Computed values

At the TASK level, Sc5Co4Ga [P4/mmm] (+2.4% uniaxial strain along [100]) shows a magnetization M of 0.14 Bohr magnetons per atom. At the PBEsol+D3(BJ) level, anticotunnite Li₂O (uniaxial strain ε = -0.75% along [001]) shows a computed minimum direct band gap of 5.747 eV.